Simulation summary

intermetallic NbMo₂ (Fd3̄m) by PET-OMat-S (machine-learned potential) => energy of formation 0.1 eV/atom
cesium scandium manganese bromide CsScMnBr₆ (P312), chlorine replacing bromine, 5.56% Cl by HSE06 => lattice constant a 6.965 Å, lattice constant c 8.185 Å, mean distance from the doped site to its 2 nearest neighbours 2.530 Å, change in volume per atom -0.837 %